Re2S3Se (P3m1), on the lattice of W2S3Se by PBE+D3(BJ) -> magnetization M 0.05 μB per atom
CrBr2 (P-3m1), at 3 GPa by r²SCAN+rVV10 -> average DOS within approximately ±0.2 eV of the Fermi level 1.122 states/eV per atom, Fermi velocity averaged over the Fermi surface 1.693 10⁵ m/s, spin polarisation in the vicinity of the Fermi level 100 %, maximum local spin moment 3.643 Bohr magnetons
ordered In$_{0.5}$Ga$_{0.5}$Se (P-3m1) by PET-OMAD-S+D3(BJ) (machine-learned potential) -> G$_{VRH}$ 18.15 GPa, modulus of elasticity (Hill average) 46.53 GPa, elastic stiffness coefficient c$_{11}$ 76.81 GPa, elastic stiffness coefficient c$_{12}$ 28.28 GPa, elastic stiffness coefficient c$_{13}$ 16.09 GPa, elastic stiffness coefficient c$_{33}$ 53.91 GPa
tin (Pm-3m), at 0.5 GPa by WC+SOC -> average DOS within approximately ±0.4 eV of the Fermi level 0.571 states/eV per atom